Simulation summary

formula; symmetry; method; transverse speed of sound in a polycrystal [km/s]; elastic Debye temperature [K]
Ta2Fe3Co; P63/mmc; DFT-PBEsol; 2.970; 427.1